freestanding ZrO₂ membrane with (111) faces and 5 cation layers, derived from the polar oIII polymorph (Pca2_1), bulk P along [001], NH-substituted surfaces (4 O replaced per 46 Å² on each) by r2SCAN on r2SCAN+rVV10 geometries (remark: not checked against measurements) => energy of the crystal that it was cut from relative to the bulk monoclinic (P21/c) phase 50.0 meV per cation
freestanding HfO₂ membrane with (011) faces and 4 cation layers, derived from the polar oIII polymorph (Pca2_1), polar axis along c, clean surfaces by r2SCAN on r2SCAN+rVV10 geometries (remark: not checked against measurements) => energy of the crystal that it was cut from relative to the bulk monoclinic (P21/c) phase 61.7 meV per cation